{"compound": "full-Heusler Co2FeSi", "system": "substitutional palladium on the silicon site (Pd_Si), 1 in 8", "method": "r2SCAN", "remark": "doubtful", "spin polarisation near the Fermi level [%]": 13.86}
{"compound": "Ga4Se3Te", "space_group": "Pmn2_1", "system": "substitutional germanium on the gallium site (Ge_Ga) (site 3 of 4), 1 in 16", "method": "r²SCAN+D3(BJ)", "remark": "doubtful", "lattice constant b [Å]": 16.48}
{"compound": "Ge4Ir2LaSr", "space_group": "Amm2", "system": "(010) surface, 6.6 Å film", "method": "PBEsol", "surface energy [J/m2]": 1.2}
{"compound": "HfZrTi2As2", "space_group": "Cmcm", "method": "r2SCAN", "volume [Å³/atom]": 17}